First-principles data

Compound & Case & Theory & Electron affinity [eV] \\
\hline
HfS$_2$ & sheet, +1% uniaxial strain along a shortest lattice vector & DFT (PBEsol) & 5.3 \\